ωB97M-V//ωB97X-D3(BJ) run on gaseous Fe(CO)3(PF3), name: tricarbonyl(trifluorophosphine)iron (remark: not checked against measurements; a ground state's spin is unsure) finished: adiabatic ionisation potential (AIP) = 7.12 eV, EA_ad = 2.20 eV
r2SCAN meta-GGA run on ordered Hf0.5Zr0.5O2 (Pc, #7), Y–F complex (Y_Hf–F_O), polar orthorhombic phase, Hf and Zr in alternate (001) planes, charge 0, on the O site with 2 Hf at 2.04 to 2.13 Å and 1 Zr at 2.17 Å, atom: Hf with 6 O at 2.03 to 2.22 Å and 1 F at 2.22 Å, 2.2 Å from the defect finished: ground-state Bader charge of Hf = 2.66 e, Bader charge difference Δq of Hf (defective minus pristine crystal) = 0.00 e